DFT results

| compound | symmetry | case | functional | remark | result | lab value |
|---|---|---|---|---|---|---|
| Zr3HfS12 | - | 2D slab | DFT-PBEsol | - | electron affinity 4.96 eV | - |
| tetragonal NiCuBaAs2 | I-4m2, tetragonal | - | DFT-PBE | - | lattice constant a 4.209 Å; lattice constant c 11.72 Å; density 6.545 g/cm³; mean distance to the nearest neighbour 2.628 Å; shortest distance between two atoms 2.425 Å | - |
| pyrite-type palladium diselenide | - | - | rVV10 | - | density of states within about 0.4 eV of the Fermi level 0.589 states/eV per atom | - |
| rhombohedral Zn3S2Te | R3, rhombohedral | - | DFT-PBEsol | - | mean electron mass 0.15 electron masses | - |
| trigonal HfWS2Te2 | P3m1, trigonal | Sb-for-Te substitution (Sb_Te) (next to 3 W), 1 of 8 replaced | DFT (r2SCAN) | doubtful: it includes the strain energy of another functional's geometry | substitution energy 0.91 eV | - |
| hexagonal Pd2Ge(10-10) surface | - | 5.8-Å-thick slab | DFT-PBEsol | - | mean distance to the nearest neighbour 2.487 Å; distance between the film's outermost nuclei 4.233 Å; shortest distance between two atoms 2.475 Å | - |
| tetragonal Fe2SSe | P4mm, tetragonal | 2D slab, thickness of 3 layers | DFT-PBE | doubtful | density of states within about 0.2 eV of the Fermi level 0.627 states/eV per atom | - |
| monoclinic Bi4Se5S | Pm, monoclinic | - | PBE0@PBE | - | computed band gap 1.23 eV | - |
| MoS2 | - | Nb substituting for Mo in a sheet, 1 in 12 | r²SCAN+D3(BJ)-ATM | doubtful: the moment doesn't fit the electron count, so bands are partly filled on this k-mesh | computed widest gap near the Fermi level 1.345 eV; computed gap between filled and empty levels 0.039 eV | - |
| PbSbS2Br | C2/m | (100) surface, 6.8 Å film | DFT (r2SCAN) | - | mean distance to the nearest neighbour 2.636 Å; distance between the film's outermost nuclei 5.788 Å; shortest distance between two atoms 2.343 Å | - |
| monoclinic TiHfGeSi3(100) surface | C2, monoclinic | 8.6-Å-thick slab | DFT-PBE | doubtful: it includes the strain energy of another functional's geometry | surface energy 1.60 J/m² | - |
| hexagonal CrTiP(10-10) surface | P-62m, hexagonal | 11.1-Å-thick slab | DFT-PBE | doubtful | surface energy 2.51 J/m² | - |
| cubic aluminum nitride (AlN) | Fm-3m, cubic | (110)-oriented surface, 8.6-Å-thick slab | DFT-PBEsol | - | electron affinity 3.55 eV | AlN (wurtzite, P63mc): electron affinity = 1.9 eV (298 K) |
| fluorite-type PtAl2 | Fm-3m | neutral O interstitial, 24-atom cell | DFT-PBEsol | - | density of states within about 0.4 eV of the Fermi level 0.357 states/eV per atom | - |
| trigonal InBPAs | P3m1, trigonal | - | PET-MAD-S 1.6 (machine-learned potential) | without LO-TO splitting | top optical phonon 688 cm⁻¹ | - |
| SbVO4 | I-4m2 | - | DFT-PBEsol | - | lattice constant a 3.895 Å; lattice constant c 9.854 Å | - |
| orthorhombic HfSiSn2O8 | Immm, orthorhombic | - | AM05 | - | mean electron mass 0.28 electron masses | - |
| monoclinic CoReSi2(001) surface | P2_1, monoclinic | 4.7-Å-thick slab | DFT (LDA) | doubtful: it includes the strain energy of another functional's geometry | surface energy 3.06 J/m² | - |
| monoclinic Al3Ga2ScN6 | C2/m, monoclinic | - | PBE0 | - | computed smallest direct gap 5.046 eV | - |
| monoclinic SnSiO4(100) surface | P2_1, monoclinic | 13.9-Å-thick slab | DFT-PBE | - | ionization potential 8.08 eV | - |
| triclinic Ga4InAlP3As3 | P1, triclinic | - | DFT-PBEsol | - | Vickers hardness (empirical estimate) 6.449 GPa; longitudinal speed of sound in a polycrystal 5.334 km/s; transverse speed of sound in a polycrystal 3.048 km/s; elastic Debye temperature 358.6 K | - |
| NiZnSn2 | P-3m1 | (10-10) surface, 7.2 Å film | DFT-PBE | doubtful: it includes the strain energy of another functional's geometry | surface energy 0.79 J/m² | - |
| rhombohedral Zr2N2ClBr | R3m, rhombohedral | - | DFT (LDA) | - | hole mass (harmonic mean over directions) 0.968 m_e | - |
| zinc-blende indium(III) phosphide(110) surface | F-43m, cubic | 6.3-Å-thick slab | DFT (LDA) | doubtful: it includes the strain energy of another functional's geometry | surface energy 0.82 J/m² | surface energy = 0.86 J/m² ((110) face, fracture surface energy) |
| orthorhombic disilicon dinitride oxide (Si2N2O) | Cmc2_1, orthorhombic | neutral O monovacancy (V_O), 40-atom cell, chemical potentials of the pure elements | DFT-PBE | - | defect formation energy 5.45 eV | - |
| rock-salt CaSe | Fm-3m | - | DFT-PBEsol | - | shear modulus (Hill average) 34.69 GPa; Young's modulus (Hill average) 85.16 GPa; elastic constant C11 118.6 GPa; elastic constant C12 18.83 GPa; elastic constant C44 27.10 GPa; Poisson's ratio (Hill average) 0.228 | - |
| tetragonal niobium mononitride (NbN) | I4_1md, tetragonal | (110)-oriented surface, 7.1-Å-thick slab | BLYP | doubtful: it includes the strain energy of another functional's geometry | surface energy 2.21 J/m² | - |
| WTaS4 | - | neutral W on the Ta site (W_Ta) in a sheet, 36-atom simulation cell | DFT (LDA) | - | density of states within about 0.4 eV of the Fermi level 0.363 states/eV per atom | - |
| tetragonal dicopper antimonide (Cu2Sb) | P4/nmm, tetragonal | (001)-oriented surface, 12.3-Å-thick slab | PET-OMAD-S (machine-learned potential) | - | surface energy 0.50 J/m² | - |
| rhombohedral AlInCdO4 | R3m, rhombohedral | N-for-O substitution (N_O) (site 4 of 4), 1 of 16 replaced | DFT-PBEsol | - | net spin moment of the cell 0.999 μB; largest spin moment on one atom 0.441 μB | - |
| Ge3H | - | 2D slab, outermost H replaced by F | MS2 | - | ionization potential 7.26 eV | - |
| orthorhombic Zn4MgO5 | Imm2, orthorhombic | Fe-for-Zn substitution (Fe_Zn) (site 2 of 2), 25% Fe substitution | DFT (r2SCAN) | doubtful: the moment doesn't fit the electron count, so bands are partly filled on this k-mesh | net spin moment of the cell 4.109 μB; largest spin moment on one atom 3.617 μB | - |